Simulation summary

compound; symmetry; case; theory; remark; ω_max(Γ) [cm-1]
Ba2MgCd3Ge4; C222; -0.5% biaxial strain in the (001) plane; DFT (PBEsol); without LO-TO splitting; 241